Formula  Symmetry  System  Functional  Remark  Result
Bi2 Cs2 Pt1  Cmcm, #63  using the Cs2PtSb2 cell parameters  LC-ωPBE  -  calculated direct band gap 5.068 eV
Co1 Mn2 Ni1  P-6m2, #187  -  AM05  doubtful: it includes the strain energy of another functional's geometry  formation energy 0.01 eV per atom
yttrium vanadate  I4_1/amd, #141  (100) biaxial strain, ε = +1%  GGA-PBEsol  -  average electron effective mass 1.11 m0
AgZrPO5  C2/c  -  MACE-MPA-0 (machine-learned potential)  -  formation energy -2.46 eV per atom
Al1 Mo5  Cmmm, #65  -  HSE  -  electronic DOS in a window of about ±0.2 eV centered on the Fermi energy 0.656 states/eV per atom; polycrystalline shear modulus in the Voigt-Reuss-Hill approximation 106.6 GPa; Young's modulus E in the Hill approximation 279.3 GPa; Poisson's ratio from the Hill-averaged bulk and shear moduli 0.310; isotropic aggregate VP 6.487 km/s; polycrystalline transverse sound velocity 3.406 km/s
Ga1 Sn1 Y1  P6/mmm, #191  using the PuGaSn cell parameters  r²SCAN  -  electronic DOS in a window of about ±0.2 eV centered on the Fermi energy 0.442 states/eV per atom
Mo2 S2 Se4 W1  Cm, #8  -  r2SCAN+D3(BJ)  -  lattice parameter a 15.91 Å; unit-cell parameter b 3.263 Å; unit-cell parameter c 7.425 Å; D_calc 7.091 g/cm^3; average nearest-neighbor distance 2.467 Å; conventional-cell β 113.3 deg
antimony(III) hydride  Ama2, #40  -  DD-RSH-CAM  -  calculated E_gap 4.34 eV